| compound | symmetry | system | functional | remark | result |
|---|---|---|---|---|---|
| BaSSe<sub>2</sub> | P-42<sub>1</sub>m, #113 | - | HSE06 | - | lowest zone-center optical phonon frequency (negative if imaginary) 61.09 cm-1 |
| double perovskite Ba<sub>2</sub>CaO<sub>6</sub>W | Fm-3m, #225 | - | PET-OMat-S (machine-learned potential) | - | lowest zone-center optical phonon frequency (negative if imaginary) -73.52 cm-1 |
| GeHfMn<sub>2</sub>N<sub>4</sub> | Cm, #8 | - | SevenNet-0 (machine-learned potential) | not the ground state | lowest zone-center optical phonon frequency (negative if imaginary) -108.3 cm-1 |
| L12 Fe<sub>3</sub>Ge | - | - | HSE06 | - | lowest zone-center optical phonon frequency (negative if imaginary) 194.9 cm-1 |
| Mo<sub>3</sub>S<sub>5</sub>Se | Cm, #8 | - | r²SCAN+rVV10 | - | lowest zone-center optical phonon frequency (negative if imaginary) 81.69 cm-1 |
| AuBPAs | Pmm2 | - | GGA-PBEsol | - | lowest zone-center optical phonon frequency (negative if imaginary) 108.6 cm-1 |
| CaAl2Te4 | P4/nbm | +0.5% biaxial strain in the (001) plane | GGA-PBEsol | - | lowest zone-center optical phonon frequency (negative if imaginary) 49.26 cm-1 |
| CuInSn | R-3m, #166 | - | PET-OMat-S (machine-learned potential) | - | lowest zone-center optical phonon frequency (negative if imaginary) 51.30 cm-1 |
| PtPdAl2 | Fm-3m | - | EAM (force field) | - | lowest zone-center optical phonon frequency (negative if imaginary) 99.17 cm-1 |
| ZrSnO4 | Cmmm | at 8 GPa | LDA | - | lowest zone-center optical phonon frequency (negative if imaginary) 46.93 cm-1 |
| Ca3SbBr3 | Pm-3m | - | GGA-PBEsol | - | lowest zone-center optical phonon frequency (negative if imaginary) 42.26 cm-1; average electronic part of the relative permittivity 5.404; static refractive index n(0) averaged over directions 2.325; birefringence n<sub>∥</sub> − n<sub>⊥</sub> relative to the optic axis 0.000 |
| HfTiAl2 | P4/mmm | +3% shear strain between [001] and [110] | GGA-PBEsol | - | lowest zone-center optical phonon frequency (negative if imaginary) 207.5 cm-1 |
| Zn4TeSe3 | Pm-3m | - | PET-OMat-S (machine-learned potential) | - | lowest zone-center optical phonon frequency (negative if imaginary) -71.59 cm-1 |
| RhTi<sub>2</sub> | I4/mmm, #139 | (001) plane strained biaxially by -1.2% | SG4 | - | lowest zone-center optical phonon frequency (negative if imaginary) 185.3 cm-1 |
| LaZn<sub>3</sub> | Pmmn, #59 | - | HSE06 | - | lowest zone-center optical phonon frequency (negative if imaginary) 73.44 cm-1 |
| TlCdRhI6 | P312 | - | PET-MAD-S 1.6 (machine-learned potential) | - | lowest zone-center optical phonon frequency (negative if imaginary) 11.61 cm-1 |
| SiC | I212121 | -1% biaxial strain in the (001) plane | GGA-PBEsol | - | lowest zone-center optical phonon frequency (negative if imaginary) 223.3 cm-1 |
| AsNb | P4/nmm, #129 | - | HSE06 | - | lowest zone-center optical phonon frequency (negative if imaginary) 115.7 cm-1 |
| C<sub>6</sub>Si<sub>5</sub>Ti | R3, #146 | - | GFN1-xTB (tight binding) | - | lowest zone-center optical phonon frequency (negative if imaginary) 187.5 cm-1 |
| O<sub>2</sub>TeY<sub>2</sub> | P-3m1, #164 | - | GGA-PBEsol | - | lowest zone-center optical phonon frequency (negative if imaginary) 114.3 cm-1 |
| ordered Rb<sub>0.5</sub>K<sub>0.5</sub>Se<sub>3</sub>At | R3, #146 | - | PET-MAD-S 1.6 (machine-learned potential) | - | lowest zone-center optical phonon frequency (negative if imaginary) 12.04 cm-1 |
| GaLiMoOs | F-43m, #216 | - | GGA-PBEsol | - | lowest zone-center optical phonon frequency (negative if imaginary) 182.8 cm-1 |
| AsClSe | P3m1, #156 | (0001) plane strained biaxially by -1.5% | vdW-DF-C09 | - | lowest zone-center optical phonon frequency (negative if imaginary) 132.6 cm-1 |
| Ag<sub>2</sub>FrRbTe<sub>2</sub> | P-3m1, #164 | +2.25% shear, axes [11-20] and [1-100] | GGA-PBEsol | - | lowest zone-center optical phonon frequency (negative if imaginary) 34.11 cm-1 |